Simulation summary

* Ag3Zn4 (space group P63/m), (10-10) surface plane: r²SCAN surface energy γ 0.98 J m⁻²
* CaAu8Al4 (space group I4/mmm), (101) surface: r²SCAN surface energy γ 0.93 J m⁻²
* Fe2IrAl2 (space group I4/mmm), (107) surface plane: r²SCAN surface energy γ 2.21 J m⁻²
* Y3Ni8Ge8 (space group I4/mmm), (101) surface plane, treated as non-magnetic: r²SCAN surface energy γ 1.32 J m⁻²
* L12 Ni3Pt (space group Pm-3m), (211) surface: r²SCAN surface energy γ 2.23 J m⁻²
* Sr4Ru3O12 (space group R-3), (10-17) surface plane: r²SCAN surface energy γ 0.85 J m⁻²
* Sc2Ti3Ge4 (space group Pnma), (010) surface plane: r²SCAN surface energy γ 1.48 J m⁻²
* fluorite calcium fluoride, (331) surface plane: r²SCAN surface energy γ 0.65 J m⁻²; vs experimental value: CaF2 (Fm-3m): surface energy 0.45 J/m² (298 K)
* LuNiGe (space group Pnma), (101) surface plane, treated as non-magnetic: r²SCAN surface energy γ 1.36 J m⁻²
* Li2MgCl4 (space group Imma), (103) surface plane: r2SCAN+rVV10 (remark: perhaps lowered by a distortion) surface energy γ 0.39 J m⁻²
* Mg15Te4Se11 (space group P21), (104) surface: r²SCAN surface energy γ 0.45 J m⁻²
* ramsdellite titania (space group Pnma), (100) surface plane: r²SCAN surface energy γ 0.59 J m⁻²; vs experimental value: TiO2 (rutile, P42/mnm): mean surface energy 2.2 J/m² (calorimetry)